Simulation summary

## Al6N5P (space group P3m1)
PET-OMat-S (machine-learned potential) results
remark: without LO-TO splitting
highest zone-center phonon frequency: 810 cm⁻¹

## hexagonal AlBiO₃ (space group P6₃/mmc, No. 194)
PET-OMat-S (machine-learned potential) results
volume: 13 Å³ per atom